Simulation summary

reaction Rh(C2H4)2(acac)(g) + 9/4 HCHO(g) → Rh(s) + 7/2 C2H4(g) + 17/4 CO(g) + 11/4 H2(g), acac: acetylacetonate
functional: ωB97M-V with measured sublimation enthalpies
remark: this method missed its lab check
ΔH_298K for the reaction: 2.06 eV

the reaction IrF6(g) + 3 CH3CH(CH3)OH(g) → Ir(s) + 3 CH3C(CH2)OH(g) + 6 HF(g)
functional: ωB97M-V with measured sublimation enthalpies
remark: this method missed its lab check
ΔH_298K for the reaction: -4.14 eV

Ru(s) formation from RuO₄(g) and 4 HCHO(g) with 4 CO₂(g) and 4 H₂(g) as by-products
functional: ωB97M-V with measured sublimation enthalpies
remark: this method missed its lab check
ΔH_298K for the reaction: -11.27 eV

reaction MoO2I2(g) + 4 BH3(g) → Mo(s) + 2 BH2OH(g) + 2 BH2I(g) + H2(g)
functional: CCSD(T) with measured sublimation enthalpies
ΔH_298K for the reaction: -4.56 eV

reaction MoH2Cp2(g) + Si2Cl6(g) + 3 H2(g) → MoSi2(s) + 2 CpH(g) + 6 HCl(g)
functional: CCSD(T) with measured sublimation enthalpies and rev-vdW-DF2's formation energy of the solid
ΔH_298K for the reaction: 2.56 eV

reaction 2 Ir(C2H4)2Cp(g) + 9 AlH3(N(CH3)3)(g) → Ir2Al9(s) + 2 CpH(g) + 9 N(CH3)3(g) + 4 C2H4(g) + 25/2 H2(g)
functional: CCSD(T) with measured sublimation enthalpies and rev-vdW-DF2's formation energy of the solid
ΔH_298K for the reaction: -4.13 eV

reaction 3 Ir(CH2CHCH2)(CO)3(g) + 5 SiH3N(CH3)2(g) → Ir3Si5(s) + 3 CH3CHCH2(g) + 5 CH3NCH2(g) + 9 CO(g) + 17/2 H2(g)
functional: ωB97M(2) with measured sublimation enthalpies and rev-vdW-DF2's formation energy of the solid
remark: the same calculation in ωB97M-V missed its lab check
ΔH_298K for the reaction: 5.52 eV

overall reaction TiBr₄ (g) + 2SiCl₄ (g) + 6H₂ (g) → TiSi₂ (s) + 4HBr (g) + 8HCl (g)
functional: CCSD(T) with measured sublimation enthalpies and rev-vdW-DF2's formation energy of the solid
ΔH_298K for the reaction: 8.39 eV